DFT results

1. ordered Sr₀.₅Ca₀.₅O (R3̄m), under biaxial strain of -1% in the (0001) plane: r2SCAN direction-averaged hole mass mh (harmonic mean) 0.876 m0, energy relative to the unstrained structure 2.274 meV atom⁻¹, mean biaxial stress (tension positive) -2.176 GPa